First-principles data

According to PET-OMat-S (machine-learned potential), Mg2Si2As3P [C2] has a shear sound speed (polycrystalline) of 3.019 km s⁻¹ and a Debye temperature from elastic wave velocities of 351.0 K.

According to SevenNet-l3i5 (machine-learned potential), Fe2Te3S [Pm] has a shear sound speed (polycrystalline) of 2.199 km s⁻¹ and a Debye temperature from elastic wave velocities of 271.8 K.

According to MACE-MPA-0+D3(BJ) (machine-learned potential), Cd2Bi2O4BrCl [Pm] has a shear sound speed (polycrystalline) of 1.683 km s⁻¹ and a Debye temperature from elastic wave velocities of 208.3 K.

According to PET-MAD-S 1.6 (machine-learned potential), GeC3Si12 [R3] has a shear sound speed (polycrystalline) of 4.719 km s⁻¹ and a Debye temperature from elastic wave velocities of 636.7 K.

According to PBE, Hf2SiGeO8 [Immm] has a shear sound speed (polycrystalline) of 3.880 km s⁻¹ and a Debye temperature from elastic wave velocities of 582.5 K.

At the rigid-ion Morse (force field) level, TiGe2O6 [C2] shows a shear sound speed (polycrystalline) of 2.519 km s⁻¹ and a Debye temperature from elastic wave velocities of 306.6 K.

At the PET-MAD-S 1.6 (machine-learned potential) level, Y2TiAlN4 [P-42m] shows a shear sound speed (polycrystalline) of 3.433 km s⁻¹ and a Debye temperature from elastic wave velocities of 472.0 K.

At the PET-OMat-S+D3(BJ) (machine-learned potential) level, HfZrSi2S2 [Imma] shows a shear sound speed (polycrystalline) of 3.937 km s⁻¹ and a Debye temperature from elastic wave velocities of 509.6 K.

At the SevenNet-l3i5 (machine-learned potential) level, Be2Zn6S6TeSe [Pm] shows a shear sound speed (polycrystalline) of 2.562 km s⁻¹ and a Debye temperature from elastic wave velocities of 312.8 K.

According to PET-OMat-S (machine-learned potential), SnCSi4 [Cm] has a shear sound speed (polycrystalline) of 3.443 km s⁻¹ and a Debye temperature from elastic wave velocities of 421.8 K.

According to PET-OMat-S (machine-learned potential), Si7Ge [P-43m] has a shear sound speed (polycrystalline) of 4.676 km s⁻¹ and a Debye temperature from elastic wave velocities of 560.1 K.

According to PBE, Al4PN3 [P-43m] has a shear sound speed (polycrystalline) of 5.439 km s⁻¹ and a Debye temperature from elastic wave velocities of 767.4 K.

According to MACE-MPA-0 (machine-learned potential), B2TaNbO8 [I-4m2] has a shear sound speed (polycrystalline) of 4.595 km s⁻¹ and a Debye temperature from elastic wave velocities of 727.4 K.

At the MACE-MPA-0+D3(BJ) (machine-learned potential) level, In2Al5GaO12 [P1] shows a shear sound speed (polycrystalline) of 3.940 km s⁻¹ and a Debye temperature from elastic wave velocities of 591.9 K.

At the PET-OMat-S (machine-learned potential) level, CoOs5 [R32] shows a shear sound speed (polycrystalline) of 3.092 km s⁻¹ and a Debye temperature from elastic wave velocities of 426.9 K.

At the PBEsol level, Tl3AsSeS2 [Cm] shows a shear sound speed (polycrystalline) of 1.135 km s⁻¹ and a Debye temperature from elastic wave velocities of 127.2 K.

At the SevenNet-0 (machine-learned potential) level, Ti3CoPd2Ge3 [Amm2] shows a shear sound speed (polycrystalline) of 2.087 km s⁻¹ and a Debye temperature from elastic wave velocities of 283.5 K.

According to MACE-MPA-0 (machine-learned potential), Mg3LiAu2 [P-3m1] has a shear sound speed (polycrystalline) of 1.924 km s⁻¹ and a Debye temperature from elastic wave velocities of 243.9 K.

According to PET-OMat-S (machine-learned potential), ordered Ta0.75Nb0.25P [C2] has a shear sound speed (polycrystalline) of 3.384 km s⁻¹ and a Debye temperature from elastic wave velocities of 444.8 K.

According to EAM (force field), Ni2CuAg3 [Amm2] has a shear sound speed (polycrystalline) of 1.909 km s⁻¹ and a Debye temperature from elastic wave velocities of 261.5 K.

At the Stillinger-Weber (force field) level, Cd9ZnHg2S12 [Cm] shows a shear sound speed (polycrystalline) of 2.663 km s⁻¹ and a Debye temperature from elastic wave velocities of 303.5 K.

According to MACE-MPA-0 (machine-learned potential), Lu2Si4TaNbO16 [P-4m2] has a shear sound speed (polycrystalline) of 3.900 km s⁻¹ and a Debye temperature from elastic wave velocities of 581.1 K.

According to MACE-MPA-0 (machine-learned potential), SnSi2S5O [P1] has a shear sound speed (polycrystalline) of 2.390 km s⁻¹ and a Debye temperature from elastic wave velocities of 277.5 K.

According to PBEsol, SnGe3S6Se2 [P1] has a shear sound speed (polycrystalline) of 1.732 km s⁻¹ and a Debye temperature from elastic wave velocities of 194.5 K.

According to PBE, Cs2BrCl [Fm-3m] has a shear sound speed (polycrystalline) of 1.307 km s⁻¹ and a Debye temperature from elastic wave velocities of 126.3 K.

At the PBE level, YAlIn2N4 [Cmmm] shows a shear sound speed (polycrystalline) of 3.634 km s⁻¹ and a Debye temperature from elastic wave velocities of 522.1 K.

According to MACE-MPA-0 (machine-learned potential), ordered GaAs0.75P0.25 [P-43m] has a shear sound speed (polycrystalline) of 2.816 km s⁻¹ and a Debye temperature from elastic wave velocities of 328.6 K.

According to PET-OMAD-S (machine-learned potential), ordered Ta0.75Nb0.25 [Fm-3m] has a shear sound speed (polycrystalline) of 1.239 km s⁻¹ and a Debye temperature from elastic wave velocities of 161.2 K. As measured, Ta0.75Nb0.25 (alloy, Im-3m) has a Debye temperature of 260 K.

According to PET-OMat-S (machine-learned potential), CoNi2Sn2S2 [C2/m] has a shear sound speed (polycrystalline) of 2.350 km s⁻¹ and a Debye temperature from elastic wave velocities of 307.7 K.

At the MACE-MPA-0 (machine-learned potential) level, AlB5O [C2/m] shows a shear sound speed (polycrystalline) of 5.560 km s⁻¹ and a Debye temperature from elastic wave velocities of 904.0 K.

According to PET-OMat-S (machine-learned potential), B8As4Bi3Sb [I-4m2] has a shear sound speed (polycrystalline) of 3.411 km s⁻¹ and a Debye temperature from elastic wave velocities of 435.2 K.

At the PET-OMAD-S+D3(BJ) (machine-learned potential) level, CsK3SeS5 [Cm] shows a shear sound speed (polycrystalline) of 2.023 km s⁻¹ and a Debye temperature from elastic wave velocities of 226.2 K.